Calculations on NbV (space group Pm-3m) with r2SCAN yield a mean Bader effective charge QB of Nb of -0.14 e and a mean Bader effective charge QB of V of 0.14 e.
With r2SCAN, we obtain for CsTl2(CO3)2 (space group P-1) an interband imaginary permittivity ε″ at 0.5 eV of 0.02, an interband imaginary permittivity ε″ at 0.75 eV of 0.72, an interband imaginary permittivity ε″ at 1 eV of 1.3, an interband imaginary permittivity ε″ at 1.25 eV of 1.7, an interband imaginary permittivity ε″ at 1.5 eV of 1.8 and an interband imaginary permittivity ε″ at 2 eV of 1.3.
With r2SCAN, we obtain for Ti5Nb5Si6 (space group Amm2) a Drude plasma frequency of 2.24 eV, a vF,rms of 2.07 ×10⁵ m/s, an interconnect figure of merit ρλ of 22.6 ×10⁻¹⁶ Ω m², a minimum plasma energy ħω_p of 1.54 eV, a max. plasma freq. of 3.01 eV and a product of bulk resistivity and mean free path (ρ0λ) along the optimal axis of 13.6 ×10⁻¹⁶ Ω m².
Calculations on Co2P2Y (space group P4/nmm, tetragonal) with r2SCAN yield an unscreened plasma energy of the conduction electrons of 4.18 eV, a lowest unscreened intraband plasma energy over electric-field directions of 2.74 eV, an energy of the lowest plasmon mode of 19.64 eV, an αs (opaque sample) of 49 %, a daylight transmittance of a 10 nm film of 29 % and a hyperbolic spectral bandwidth Δ(ħω) of 0.00 eV.
With r2SCAN, we obtain for Ba2Cu3As4 (space group Ibam) a real part of the dielectric constant at a wavelength of 633 nm of 10 and an absorptive part ε2 of the complex permittivity for 633 nm light of 15.
Calculations on Ag2Cs2Te4V (space group C222, orthorhombic) with HSE06 yield a theoretical VBM–CBM gap of 0.87 eV.
With r2SCAN, we obtain for Ca2Pd3Y2 (space group R-3m, rhombohedral) (remark: metallic, and in good metals electrons carry most of the heat) a B/G of 2.47, a vl of 3.82 km/s, a transverse elastic wave velocity vt of 1.96 km/s, an average sound velocity of 2.19 km/s, a Debye temperature of 225 K and a κph,min of 0.51 W m⁻¹ K⁻¹.
With r2SCAN+U+rVV10, we obtain for Rb2CrCl4 (space group Cmce) a saturation magnetization of 0.23 T. In the lab, Rb2CrCl4 (phase not stated) shows a saturation magnetisation of 0.227 T.
With r2SCAN+U, we obtain for FeO8PaV2 (space group Cm, monoclinic) a hole effective density of states (Nv) at 300 K of 2.3e+20 cm^-3, a valence-band separation Ev1 − Ev2 within the VBM spin channel of 1.24 eV and an energy spacing ΔE between the α- and β-spin valence-band tops of 1.70 eV.
With r2SCAN + spin-orbit coupling, we obtain for BrCl2CsCu2 (space group P2_1/m, monoclinic) a spin splitting ΔEVB of 0.00 meV, a k-linear spin-splitting coefficient of the valence band of 0.00 eV Å, a spin-orbit-induced spin splitting in the conduction band of 0.00 meV and a conduction-band spin-splitting coefficient α of 0.00 eV Å.
With r2SCAN, we obtain for NbTa8W2 (space group C2/m, monoclinic) a formation energy per atom of -0.04 eV/atom.
With r2SCAN, we obtain for Cu4S3Sr (space group Cmcm, orthorhombic) a me* of 0.31 m0.